formula; symmetry; case; theory; result
1T-SnSSe; -; -; HSE06@PBE; calculated lowest direct bandgap 1.986 eV
HfGe2N4; R3m; neutral Hf vacancy (6-fold site), 28-atom cell, from the pure elements; PBEsol; formation enthalpy 11.03 eV
LaNiZn; P6̄2m; -; PBEsol; density of states within about 0.2 eV of the Fermi energy 0.713 states/eV per atom
C15 MgZn₂; -; Hf_Mg, 1 of 8 replaced; PBEsol; substitutional energy -0.30 eV